Simulation summary

Crystal	Symmetry	Case	Functional	Remark	Mean electron mass [m_e]
beta-Zn2V2O7	C2/m	-2.4% uniaxial strain along [100]	PBEsol	-	1.37
Ga5AlN2P4	Cm	-	PBEsol	doubtful: the gap is so narrow that the bands may be inverted	0.12
ordered Si0.5Ge2.5N4	Pm	+1.5% biaxial (010) strain at constant perpendicular cell length	PBEsol	-	0.26
BN	Fmm2	-1% [010] uniaxial strain	r2SCAN+rVV10	-	0.45
In2AlP2As	P3m1	(0001)-plane biaxial strain: +3%	PBE	-	0.05
ordered In0.75Al0.25P0.5As0.5	R3m	-	PBE	-	0.03
ordered Zn0.5Mg0.5Se0.5Te0.5	P3m1	-	RPBE	-	0.12
Pb2ZnF6	I4/mmm	at 5 GPa	optB88-vdW	-	0.95
ordered W0.5Mo0.5Te2	-	freestanding sheet, strained -0.8% along both in-plane axes	PW91	-	0.47
ordered MnZr0.5Ti0.5O3	R3	-	LDA	not the ground state	3.26
Mg4As2Se	P-6m2	-	PBEsol	-	0.11
wurtzite-derived ZnSiN2	-	+2.25% [010]/[001] shear strain	PBE	-	0.33
demicheleite-(Cl) (BiSCl)	-	-3% [010] uniaxial strain	r2SCAN+rVV10	-	0.66
rocksalt RbBr	Fm-3m	-	LDA	-	0.37
ordered GeS0.5Se0.25Te0.25	Pm	-	LDA	-	0.20
ordered Mg0.25Zn0.75O	P3m1	(0001)-plane biaxial strain: +1%	PBEsol	-	0.19